Computed values

| Crystal | Case | Method | Computed band gap [eV] |
|---|---|---|---|
| tetragonal lanthanum oxyfluoride | uniaxially strained by -3.6% along [110], zero transverse strain | HSE06@PBE | 6.8 |